First-principles data

[DFT (PBE)] Cd3ZnSSe3 (space group Pm), +2.4% biaxial strain in the (001) plane: longest distance from Zn to its first shell of neighbours = 2.580 Å, strain normal to the (001) plane = -2.304 %
[DFT (LDA)] Zn3S2Se (space group Cc), -1.6% strain applied along the [100] axis: longest distance from Zn to its first shell of neighbours = 2.395 Å, mean transverse strain = 0.497 %
[DFT (PBEsol)] ZnHgMgTe3 (space group Imm2), -2% strain applied along the [010] axis: longest distance from Zn to its first shell of neighbours = 2.649 Å, mean transverse strain = 0.653 %
[DFT (PBEsol)] HgZn4S3Se2 (space group Cm), +2% biaxial strain in the (0001) plane: longest distance from Zn to its first shell of neighbours = 2.448 Å, strain normal to the (0001) plane = -1.339 %
[DFT (PBEsol)] ZnCd2Te3 (space group Imm2), under biaxial strain of -2% in the (010) plane: longest distance from Zn to its first shell of neighbours = 2.628 Å, strain normal to the (010) plane = 1.837 %
[DFT (r2SCAN)] Cd2Zn2Se3Te (space group Cm), -3% biaxial strain in the (001) plane: longest distance from Zn to its first shell of neighbours = 2.599 Å, strain normal to the (001) plane = 3.095 %
[DFT (PBEsol)] ordered Cd0.5Zn0.5O (space group Cm), under biaxial strain of +2% in the (001) plane: longest distance from Zn to its first shell of neighbours = 2.015 Å, strain normal to the (001) plane = -3.169 %
[DFT (PBE)] MgZnO2 (space group Cm), +1.5% uniaxial strain along [001]: longest distance from Zn to its first shell of neighbours = 2.029 Å, mean transverse strain = -0.499 %
[DFT (LDA)] Zn3Hg2SeTe4 (space group Imm2), under biaxial strain of -1.5% in the (001) plane: longest distance from Zn to its first shell of neighbours = 2.600 Å, strain normal to the (001) plane = 1.955 %
[DFT (PBEsol)] MgZnSi2N4 (space group P21), +1.5% biaxial strain in the (001) plane: longest distance from Zn to its first shell of neighbours = 2.075 Å, strain normal to the (001) plane = -1.106 %
[DFT (LDA)] ordered Mg0.4Zn0.6O (space group Cm), +0.5% strain applied along the [100] axis: longest distance from Zn to its first shell of neighbours = 1.962 Å, mean transverse strain = -0.152 %
[DFT (PBE)] Ga2Zn2Au (space group Ccc2), under biaxial strain of -1% in the (010) plane: longest distance from Zn to its first shell of neighbours = 3.068 Å
[DFT (PBE)] Ga4ZnCdO8 (space group C2/m), under biaxial strain of -1% in the (001) plane: longest distance from Zn to its first shell of neighbours = 2.185 Å, strain normal to the (001) plane = 0.795 %
[DFT (PBEsol)] CdZn2O3 (space group Imm2), -1.5% biaxial strain in the (001) plane: longest distance from Zn to its first shell of neighbours = 1.975 Å, strain normal to the (001) plane = 2.350 %
[DFT (PBE)] Zn2SnGeN4 (space group Pc), -0.5% biaxial strain in the (010) plane: longest distance from Zn to its first shell of neighbours = 2.123 Å, strain normal to the (010) plane = 0.373 %
[DFT (PBEsol)] ordered Mg0.25Zn0.75O (space group Amm2), +2% strain applied along the [100] axis: longest distance from Zn to its first shell of neighbours = 2.025 Å, mean transverse strain = -0.945 %
[DFT (PBEsol)] Zn2CdMgO4 (space group Cm), +1.5% strain applied along the [010] axis: longest distance from Zn to its first shell of neighbours = 2.028 Å, mean transverse strain = -0.575 %
[DFT (r2SCAN)] ordered Hg0.25Zn0.75S (space group Pm), under biaxial strain of +3% in the (010) plane: longest distance from Zn to its first shell of neighbours = 2.418 Å, strain normal to the (010) plane = -2.415 %
[DFT (PBEsol)] CdZnSi2O6 (space group Cm), under biaxial strain of -0.75% in the (010) plane: longest distance from Zn to its first shell of neighbours = 1.963 Å, strain normal to the (010) plane = 0.492 %
[DFT (PBE)] ZnSiO3 (space group C2/m), under biaxial strain of -2.4% in the (010) plane: longest distance from Zn to its first shell of neighbours = 1.979 Å, strain normal to the (010) plane = 1.416 %
[DFT (r2SCAN)] Zn7S6Se (space group Imm2): longest distance from Zn to its first shell of neighbours = 2.439 Å
[DFT (PBEsol)] ordered Cd0.8Zn0.2Te (space group Cm), under biaxial strain of -1.5% in the (001) plane: longest distance from Zn to its first shell of neighbours = 2.650 Å, strain normal to the (001) plane = 1.676 %
[DFT (PBE)] ZnSn2GeO4 (space group Cm), +1.2% biaxial strain in the (100) plane: longest distance from Zn to its first shell of neighbours = 2.069 Å, strain normal to the (100) plane = -0.115 %
[DFT (PBEsol)] Zn4MgCaAs4 (space group P2/m), under biaxial strain of -2.4% in the (001) plane: longest distance from Zn to its first shell of neighbours = 2.911 Å, strain normal to the (001) plane = 1.623 %
[DFT (PBE)] Li2Zn2GaSb (space group Pm), -1.2% biaxial strain in the (001) plane: longest distance from Zn to its first shell of neighbours = 3.059 Å, strain normal to the (001) plane = 0.313 %
[DFT (PBEsol)] Na6ZnSn2 (space group C2/m), +1.2% biaxial strain in the (010) plane: longest distance from Zn to its first shell of neighbours = 2.570 Å, strain normal to the (010) plane = -0.437 %
[DFT (PBE)] Zn2Pb4SeTe5 (space group Pm), under biaxial strain of -2.4% in the (010) plane: longest distance from Zn to its first shell of neighbours = 2.723 Å, strain normal to the (010) plane = 1.368 %
[DFT (PBEsol)] ZnPbS2 (space group Cm), under biaxial strain of -0.75% in the (010) plane: longest distance from Zn to its first shell of neighbours = 2.267 Å, strain normal to the (010) plane = 0.282 %
[r2SCAN+D3(BJ)] ZnSn2CdO4 (space group Imm2): longest distance from Zn to its first shell of neighbours = 2.019 Å
[DFT (PBE)] ZnSnO3 (space group P2/c), -2% biaxial strain in the (001) plane: longest distance from Zn to its first shell of neighbours = 2.392 Å, strain normal to the (001) plane = 1.457 %
[DFT (PBE)] Zn2MgO3 (space group Cm), +2% strain applied along the [010] axis: longest distance from Zn to its first shell of neighbours = 2.025 Å, mean transverse strain = -0.722 %
[DFT (PBE)] ZnCdSeS (space group Pmm2), under biaxial strain of -3% in the (001) plane: longest distance from Zn to its first shell of neighbours = 2.466 Å, strain normal to the (001) plane = 3.656 %